Simulation summary

We ran DD-PBE0 on HSE06 geometries on a nearest-neighbor C_i–H_i pair in cubic C [Fd-3m, No. 227] (charge 0, spin 1/2, about Cs symmetry, nucleus: C with 4 C at 1.41 to 1.58 Å, 1.41 Å from the atom with the most spin) and found that its isotropic ¹³C hyperfine coupling constant is -24.2 MHz, its anisotropic ¹³C HFC A_aniso (A∥ = A_iso + 2A_aniso) is -1.46 MHz and its integrated spin magnetization in the atom's Voronoi volume is 0.000 electrons.